Calculated properties

formula  symmetry  method  directionally averaged hole effective mass (harmonic mean) [m_0]
trigonal HfGe2SiO8  P3m1  AM05  1.893